ScCl (R-3m), sheet, 2 layers; HSE06+D3(BJ); electronic DOS in a window of about ±0.2 eV centered on the Fermi energy: 1.056 states/eV per atom
V3S2 (I4/mmm), sheet, 2 layers; HSE06+D3(BJ); calculated E_gap: 0.00 eV
AlMoNbTi (P4mm), (110)-oriented surface, 6.9 Å film; r2SCAN+D3(BJ)-ATM+SOC; electronic DOS in a window of about ±0.2 eV centered on the Fermi energy: 0.890 states/eV per atom
Co3VSi5 (I-4m2), neutral O(i), 36-atom cell; vdW-DF2; electronic DOS in a window of about ±0.4 eV centered on the Fermi energy: 0.329 states/eV per atom
Au8Pt (I4/mmm), (001)-oriented surface, 8.1 Å film; EV93; electronic DOS in a window of about ±0.2 eV centered on the Fermi energy: 0.303 states/eV per atom
GaIn2Zr (P4/mmm), neutral V(In), 32-atom cell, from the pure elements; DFT (r2SCAN); energy of formation: 0.58 eV
Y2O2BrI (P4mm), Se substituting for Br, 1 in 4; SCAN+rVV10 (remark: doubtful: differences from other cells or methods may come from unequal k-meshes, smearings or other settings); maximum spin magnetic moment on a single atom: 0.500 μ_B
CdZn5S3Se3 (R3), neutral Zn vacancy (site 2 of 3), 24-atom cell; hybrid DFT (HSE06) (remark: doubtful: the moment doesn't fit the electron count, so bands are partly filled on this k-mesh); calculated widest band gap in the vicinity of the Fermi level: 1.910 eV; calculated energy gap between occupied and unoccupied states: 0.000 eV; total magnetic moment per cell: 0.999 μ_B; maximum spin magnetic moment on a single atom: 0.108 μ_B
K5RbAs2 (P3m1); DFT-PBEsol; calculated energy gap between occupied and unoccupied states: 0.087 eV
SnCuHf (P63mc); hybrid DFT (HSE06); electronic DOS in a window of about ±0.4 eV centered on the Fermi energy: 0.278 states/eV per atom
MnGe4Se5 (I4), (100)-oriented surface, 8.7 Å film; hybrid DFT (HSE06); CBM depth below vacuum: 3.15 eV
In6CuSb2 (P-62m); DFT (r2SCAN); electronic DOS in a window of about ±0.2 eV centered on the Fermi energy: 0.448 states/eV per atom
Ru2CoNi3 (P3m1), (11-20) surface, 7.8 Å film; DFT-PBEsol; electronic DOS in a window of about ±0.2 eV centered on the Fermi energy: 1.586 states/eV per atom; spin polarization ratio near the Fermi energy: -45.95 %; maximum spin magnetic moment on a single atom: 1.833 μ_B
AlIn5P4As2 (Pm), Se(P) (site 3 of 4), 1 in 16; DFT (r2SCAN); cell parameter a: 5.933 angstrom; lattice parameter b: 4.185 angstrom; lattice parameter c: 12.53 angstrom; average distance from the impurity site to the 4 nearest atoms: 2.724 angstrom; lattice volume change on a per-atom basis: 1.126 %
Zn2MgSrSi2 (P-3m1); hybrid DFT (HSE06); calculated E_gap: 0.00 eV
GaIn6As2Sb5 (R3m), Al(In) (site 4 of 6), 4.17% Al; hybrid DFT (HSE06); calculated energy gap between occupied and unoccupied states: 0.000 eV
Bi3SbTe6 (P21/m), (010) surface, 4.3 Å film; HISS; CBM depth below vacuum: 3.67 eV
WSb2S (C2/m); DFT (LDA); calculated E_gap: 0.00 eV
AgPd4 (Immm), (010)-oriented surface, 7.8 Å film; hybrid DFT (HSE06); calculated E_gap: 0.00 eV
cubic perovskite MnTlCl3, neutral Li(i), 30-atom cell, from the pure elements; DFT-PBEsol (remark: doubtful); energy of formation: -0.01 eV
monoclinic TaLaO4; DFT (LDA) (remark: doubtful: it includes the strain energy of another functional's geometry); ΔH_f: -3.63 eV per atom
ZrHf4C2N3 (I4mm); PET-OMat-S (machine-learned potential); wavenumber of the lowest-lying optical phonon at the Brillouin zone centre (negative if imaginary): 87.11 cm-1
NiCaSb2 (P4/nmm), (100)-oriented surface, 6.5 Å film; DFT (LDA) (remark: doubtful: it includes the strain energy of another functional's geometry); surface energy per unit area: 0.92 J/m²
LaTlSSe (R3m); DFT-PBEsol; Debye temperature Θ_D from the average sound velocity: 195.2 K